compound  symmetry  system  measured  theory  remark  result
HfRh3  Pm-3m  -  -  DFT-PBEsol  -  DOS within ~0.2 eV of EF 0.870 states/eV per atom; average Fermi velocity 4.351 10⁵ m/s; polarization-averaged intraband plasma energy 6.121 eV; ρ × λ (directional average) 7.016 10⁻¹⁶ Ω m²
CuZr  Cm  +1% biaxial strain in the (001) plane, other dimensions held  -  DFT-r2SCAN  -  DOS within ~0.2 eV of EF 0.910 states/eV per atom; strain energy Es 2.828 meV atom⁻¹; average in-plane normal stress (+ tensile, − compressive) 2.648 GPa
ordered NbS0.5SeTe0.5  P3m1  -  -  vdW-DF-C09  -  DOS within ~0.2 eV of EF 1.065 states/eV per atom
Ni (nickel)  -  -  ordered moment = 0.6 μB (fcc, for Ni, 0 K, neutron diffraction)  TPSS  -  DOS within ~0.2 eV of EF 1.628 states/eV per atom; average Fermi velocity 2.845 10⁵ m/s; spin polarization near the Fermi level -79.24 %; maximum local spin moment 0.663 Bohr magnetons
ScZrRu3Ni3  P-4m2  at 2.5 GPa  -  DFT-PBEsol  -  DOS within ~0.2 eV of EF 1.007 states/eV per atom
ordered AgGaSe1.5Te0.5  P3m1  -  -  DFT (LDA)  -  DOS within ~0.2 eV of EF 0.474 states/eV per atom
K4PtNi  R-3m  +1% uniaxial strain along [1-100]  -  DFT-PBEsol  doubtful  DOS within ~0.2 eV of EF 0.741 states/eV per atom; maximum local spin moment 0.000 Bohr magnetons
YHfN2  P4/mmm  on the lattice of LaHfN2  -  DFT-PBEsol  -  DOS within ~0.2 eV of EF 0.238 states/eV per atom; average Fermi velocity 8.397 10⁵ m/s
CrPtAs  P-62m  -  -  DFT (LDA)  doubtful  DOS within ~0.2 eV of EF 0.285 states/eV per atom; spin polarization near the Fermi level 24.74 %
LuIn3  Pm-3m  -  -  revPBE  doubtful  DOS within ~0.2 eV of EF 0.452 states/eV per atom; average Fermi velocity 7.767 10⁵ m/s
Ni2In-type MnNiGe  -  -  -  DFT-PBEsol  -  DOS within ~0.2 eV of EF 0.720 states/eV per atom; spin polarization near the Fermi level -18.32 %; maximum local spin moment 2.856 Bohr magnetons
RuCoNi  I4mm  -  -  DFT-r2SCAN  -  DOS within ~0.2 eV of EF 1.091 states/eV per atom; average Fermi velocity 3.470 10⁵ m/s; spin polarization near the Fermi level -13.49 %; maximum local spin moment 1.811 Bohr magnetons
Au2PbP2  Cmcm  +1.5% biaxial strain in the (001) plane  -  DFT-PBE  -  DOS within ~0.2 eV of EF 0.324 states/eV per atom
ordered In0.5Al0.5P  P-6m2  -  -  PBE+D3(BJ)  doubtful  DOS within ~0.2 eV of EF 0.225 states/eV per atom
ordered ZrSnS0.5Se3.5  -  ultrathin sheet  -  DFT-PBE  -  DOS within ~0.2 eV of EF 0.194 states/eV per atom
LiCu  R-3m  on the lattice of LiZn  -  PBE+D3  -  DOS within ~0.2 eV of EF 0.354 states/eV per atom
PbSiCSn  P3m1  -  -  rev-vdW-DF2  -  DOS within ~0.2 eV of EF 0.311 states/eV per atom; average Fermi velocity 7.785 10⁵ m/s
CoAgC2  Amm2  on the lattice of CoAgB2  -  DFT-PBE  -  DOS within ~0.2 eV of EF 0.534 states/eV per atom; average Fermi velocity 2.909 10⁵ m/s
ordered Sb0.5P1.5Ga  Imm2  at 8 GPa  -  PBEsol+D3(BJ)  -  DOS within ~0.2 eV of EF 0.372 states/eV per atom
Fe2CoPdNi4  Pmmm  -  -  DFT-PBE  -  DOS within ~0.2 eV of EF 0.679 states/eV per atom; spin polarization near the Fermi level -56.98 %; maximum local spin moment 2.852 Bohr magnetons
BiP3Se2Te4  Imm2  -  -  PW91  -  DOS within ~0.2 eV of EF 0.491 states/eV per atom
ordered Zr0.5Ti0.5Si  Pmmn  -  -  DFT-PBEsol  -  DOS within ~0.2 eV of EF 0.413 states/eV per atom
SnMoS2Se2  P3m1  -  -  DFT (LDA)  doubtful  DOS within ~0.2 eV of EF 0.230 states/eV per atom
AgRhPtBi  F-43m  on the lattice of LiRhPtBi  -  DFT-PBEsol  -  DOS within ~0.2 eV of EF 0.739 states/eV per atom; average Fermi velocity 4.131 10⁵ m/s